DFT results

formula, functional, result
+1%-strained GaAs with one Tl atom knocked off its site, PBEsol Born-Oppenheimer dynamics with relativistic knock-on kinematics, knock-on threshold electron energy 485 keV
+2%-strained GaN with one Cd atom knocked off its site, VASP (LDA), knock-on threshold electron energy 632 keV; Frenkel energy 9.61 eV; energy barrier for return 0.0154 eV; pair relaxation volume 15.3 Å³
−2%-strained GaN with one Zn atom knocked off its site, VASP (LDA), knock-on threshold electron energy 376 keV; Frenkel energy 8.75 eV; energy barrier for return 0.930 eV; pair relaxation volume 11.2 Å³
+1.5%-strained GaAs with one Sn atom knocked off its site, PBEsol Born-Oppenheimer dynamics with relativistic knock-on kinematics, knock-on threshold electron energy 367 keV
knock-on displacement of mercury in GaP, VASP (LDA), knock-on threshold electron energy 599 keV; Frenkel energy 5.02 eV; energy barrier for return 0.0953 eV; pair relaxation volume -3.93 Å³